First-principles data

r²SCAN+rVV10 run on ReOCl2 (space group No. 12) finished: mass density = 6.08 g/cm^3, signed distance to the hull of all other phases (positive above) = 87 meV/atom, atomization energy per atom = 4.48 eV per atom, DOS at the Fermi level = 0.30 per eV per atom
r²SCAN+rVV10 run on KPF6 (potassium hexafluorophosphate) (space group No. 148) finished: mass density = 3.09 g/cm^3, atomization energy per atom = 4.29 eV per atom [experimental value: KPF6 (phase not stated): density 2.55 g/cm³ (298 K)]
r²SCAN run on Cu8Ge2S9 (space group No. 119) finished: mass density = 4.59 g/cm^3, signed distance to the hull of all other phases (positive above) = 144 meV/atom, atomization energy per atom = 3.70 eV per atom, DOS at the Fermi level = 0.42 per eV per atom
r²SCAN run on Na2ZrO3 (space group C2/m) finished: mass density = 4.13 g/cm^3, signed distance to the hull of all other phases (positive above) = -162 meV/atom, atomization energy per atom = 5.54 eV per atom [experimental value: Na2ZrO3 (hexagonal): density 4 g/cm³]
GGA-PBE run on AgLa2MnO6 (space group P21/c) finished: mass density = 6.72 g/cm^3, signed distance to the hull of all other phases (positive above) = 83 meV/atom, atomization energy per atom = 5.62 eV per atom
r²SCAN run on Mo4SnS8 (space group No. 216) finished: mass density = 5.15 g/cm^3, atomization energy per atom = 4.63 eV per atom
r²SCAN run on CdBaSi (space group No. 109) finished: mass density = 5.18 g/cm^3, signed distance to the hull of all other phases (positive above) = 67 meV/atom, atomization energy per atom = 2.97 eV per atom, DOS at the Fermi level = 0.33 per eV per atom
r²SCAN run on EuLi2GeS4 (space group No. 121) finished: mass density = 3.70 g/cm^3, signed distance to the hull of all other phases (positive above) = -30 meV/atom, atomization energy per atom = 4.04 eV per atom [experimental value: density 3.694 g/cm³ (tetragonal, 173 K, calculated from X-ray cell)]
r²SCAN+rVV10 run on CaIBr (calcium bromide iodide) (space group No. 87) finished: mass density = 3.40 g/cm^3, signed distance to the hull of all other phases (positive above) = 20 meV/atom, atomization energy per atom = 3.77 eV per atom
GGA-PBE run on Al3B5C (space group No. 189) finished: mass density = 3.11 g/cm^3, signed distance to the hull of all other phases (positive above) = 198 meV/atom, atomization energy per atom = 5.37 eV per atom, DOS at the Fermi level = 0.18 per eV per atom
r²SCAN+D4 run on LiPO3 (lithium metaphosphate) (space group No. 57) finished: mass density = 2.59 g/cm^3 [experimental value: LiPO3 (monoclinic, P2/c): density 2.461 g/cm³]
r²SCAN+rVV10 run on Fe2Mn5S8 (space group No. 81) finished: mass density = 3.43 g/cm^3, signed distance to the hull of all other phases (positive above) = 39 meV/atom, atomization energy per atom = 4.34 eV per atom